Calculated properties

LiH2N (I-4)
functional: PBE+D3(BJ)
frequency of the lowest Γ-point optical mode (negative values denote imaginary frequencies): 126.4 cm⁻¹
average ε∞: 2.789
directionally averaged long-wavelength refractive index: 1.670
birefringence Δn (ne − no): 0.016

K₂PtH₄ (#139), -1.6% axial strain in the [100] direction
functional: DFT (PBEsol)
frequency of the lowest Γ-point optical mode (negative values denote imaginary frequencies): 93.92 cm⁻¹

ReSSe (#160)
functional: rev-vdW-DF2
frequency of the lowest Γ-point optical mode (negative values denote imaginary frequencies): 156.3 cm⁻¹

ordered Ta₀.₂Nb₀.₈N (#12)
functional: PET-OMat-S (machine-learned potential)
frequency of the lowest Γ-point optical mode (negative values denote imaginary frequencies): -59.87 cm⁻¹

ordered SnS₀.₂₅Se₀.₅Te₀.₂₅ (#47)
functional: PET-OMat-S (machine-learned potential)
frequency of the lowest Γ-point optical mode (negative values denote imaginary frequencies): -91.64 cm⁻¹

Ca₂FeTaO₆ (#123)
functional: PET-OMat-S (machine-learned potential)
frequency of the lowest Γ-point optical mode (negative values denote imaginary frequencies): -81.75 cm⁻¹

SnPt₃S₄ (#47)
functional: PET-OMAD-S (machine-learned potential)
frequency of the lowest Γ-point optical mode (negative values denote imaginary frequencies): -48.34 cm⁻¹

ordered AlSe₀.₅S₀.₅ (#160)
functional: SevenNet-l3i5+D3(BJ) (machine-learned potential)
frequency of the lowest Γ-point optical mode (negative values denote imaginary frequencies): 59.22 cm⁻¹

In2GaTe3 (P-3m1)
functional: PET-OMAD-S (machine-learned potential)
frequency of the lowest Γ-point optical mode (negative values denote imaginary frequencies): 61.64 cm⁻¹

CoNiCu (#8)
functional: EAM (force field)
frequency of the lowest Γ-point optical mode (negative values denote imaginary frequencies): 124.1 cm⁻¹

PdBi (P63/mmc)
functional: DFT (PBEsol)
frequency of the lowest Γ-point optical mode (negative values denote imaginary frequencies): 91.84 cm⁻¹

ZrGeO4 (P4/nbm)
functional: SevenNet-0 (machine-learned potential)
frequency of the lowest Γ-point optical mode (negative values denote imaginary frequencies): 129.7 cm⁻¹

ordered CdSe₀.₅S₀.₅ (#115)
functional: CHGNet 0.3.0+D3(BJ) (machine-learned potential)
frequency of the lowest Γ-point optical mode (negative values denote imaginary frequencies): 48.54 cm⁻¹

Tl₃Cl₂Br (#187)
functional: DFT (PBE)
frequency of the lowest Γ-point optical mode (negative values denote imaginary frequencies): 20.68 cm⁻¹
average ε∞: 4.258

Sc4GaN5 (R-3m)
functional: PET-MAD-S 1.6 (machine-learned potential)
frequency of the lowest Γ-point optical mode (negative values denote imaginary frequencies): 97.99 cm⁻¹

B4 MgSe
functional: DFT (PBEsol)
frequency of the lowest Γ-point optical mode (negative values denote imaginary frequencies): 53.91 cm⁻¹
average ε∞: 4.725
directionally averaged long-wavelength refractive index: 2.174
birefringence Δn (ne − no): 0.031
experiment: MgSe (phase not stated): refractive index = 2.42 (at 589 nm); MgSe (rock salt, Fm-3m): electronic permittivity = 5.9

MoCSi (I4mm), +1.6% biaxial strain in the (001) plane
functional: r2SCAN meta-GGA
frequency of the lowest Γ-point optical mode (negative values denote imaginary frequencies): 156.8 cm⁻¹

PbCuS2 (P4/mmm)
functional: DFT-LDA
frequency of the lowest Γ-point optical mode (negative values denote imaginary frequencies): -122.4 cm⁻¹

Pb₂BiTaS₆ (#12)
functional: PET-OMat-S (machine-learned potential)
frequency of the lowest Γ-point optical mode (negative values denote imaginary frequencies): -75.03 cm⁻¹

Ca₂ScBiO₆ (#123)
functional: MACE-MPA-0 (machine-learned potential)
frequency of the lowest Γ-point optical mode (negative values denote imaginary frequencies): -146.7 cm⁻¹

GeSi₅ (#44), +3% axial strain in the [001] direction
functional: DFT (PBEsol)
frequency of the lowest Γ-point optical mode (negative values denote imaginary frequencies): 113.2 cm⁻¹

Ba₂GaFeO₄F₂ (#139)
functional: CHGNet 0.3.0 (machine-learned potential)
frequency of the lowest Γ-point optical mode (negative values denote imaginary frequencies): -192.4 cm⁻¹

spinel TiS₂, +2.25% (001) biaxial strain, out-of-plane dimension fixed
functional: DFT (PBE)
frequency of the lowest Γ-point optical mode (negative values denote imaginary frequencies): -110.4 cm⁻¹

BiSbTe₃, ultrathin sheet, ε_biax = +4.5% in plane
functional: DFT-LDA
frequency of the lowest Γ-point optical mode (negative values denote imaginary frequencies): 42.97 cm⁻¹

2H-WSSe
functional: r²SCAN+D3(BJ)
frequency of the lowest Γ-point optical mode (negative values denote imaginary frequencies): 24.50 cm⁻¹

ε-In₂S₃, (0001) biaxial strain, ε = +1.6%
functional: BLYP
frequency of the lowest Γ-point optical mode (negative values denote imaginary frequencies): 48.91 cm⁻¹

ordered Sc₀.₈Al₀.₂N (#139)
functional: SevenNet-0 (machine-learned potential)
frequency of the lowest Γ-point optical mode (negative values denote imaginary frequencies): -151.2 cm⁻¹

CsYHf2O6 (P4/mmm)
functional: PET-OMat-S (machine-learned potential)
frequency of the lowest Γ-point optical mode (negative values denote imaginary frequencies): -151.2 cm⁻¹

CrTaO₄ (#65), (001) biaxial strain, ε = -3%
functional: MACE-MPA-0 (machine-learned potential)
frequency of the lowest Γ-point optical mode (negative values denote imaginary frequencies): 44.69 cm⁻¹

MgCo₃O₄ (#38)
functional: PET-OMat-S (machine-learned potential)
remark: not the ground state
frequency of the lowest Γ-point optical mode (negative values denote imaginary frequencies): 62.40 cm⁻¹

Ge9Si (I-4m2), +0.75% shear strain between [100] and [001]
functional: PET-OMAD-S (machine-learned potential)
frequency of the lowest Γ-point optical mode (negative values denote imaginary frequencies): 60.27 cm⁻¹

wurtzite InAs (#186), +1% (11-20) biaxial strain, out-of-plane dimension fixed
functional: GFN1-xTB (tight binding)
frequency of the lowest Γ-point optical mode (negative values denote imaginary frequencies): 21.31 cm⁻¹